hafnium zirconate (P-4m2) (+0.8% uniaxial strain parallel to [001]) was studied in PBE, where its unit-cell edge length a equals 3.603 Å, its lattice constant c equals 5.297 Å, its density ρ equals 8.060 g/cm3, its average nearest-neighbor distance equals 2.069 Å, its shortest Hf–neighbor distance in the first coordination shell equals 2.063 Å and its maximum first-shell Hf–neighbour separation r_max equals 2.063 Å.